DFT results

| compound | space group | system | method | ionization potential [eV] |
|---|---|---|---|---|
| RuSeTe | P21/c | (010) surface, 12.3 Å film | LAK | 4.89 |
| CdSiPAs | Cc | (010)-oriented surface, 4.1 Å film | DFT-r2SCAN | 5.72 |
| ScAgP2Se6 | P-31c | two-dimensional (2D) nanosheet, 1 layer | r2SCAN+D3(BJ) | 5.92 |
| BaAgSF | P4/nmm | (100)-oriented surface, 16.8 Å film | DFT-HSE06 | 4.51 |